formula & symmetry & method & optical dielectric constant ε$_{∞}$ calculated with HSE06 \\
\hline
LiAuF$_{4}$ & #12 & HSE06, on the structure from r2SCAN & 2.45 \\